Simulation summary

## hexagonal TaSi2 (tantalum disilicide) in P6222, No. 180, one P atom captured by the Ta monovacancy
PBEsol on rescaled r2SCAN geometries results
remark: not checked against measurements
log10 of the vacancies per host atom needed to trap half of the P (100 °C): -44.7
log10 of the vacancies per host atom needed to trap half of the P (400 °C): -25.4
log10 of the vacancies per host atom needed to trap half of the P (800 °C): -16.5

## orthorhombic TiSi (titanium monosilicide) in Pnma, No. 62, one P atom captured by the Si monovacancy
PBEsol on rescaled r2SCAN geometries results
remark: not checked against measurements
log10 of the vacancies per host atom needed to trap half of the P (100 °C): -83.9
log10 of the vacancies per host atom needed to trap half of the P (400 °C): -46.7
log10 of the vacancies per host atom needed to trap half of the P (800 °C): -29.4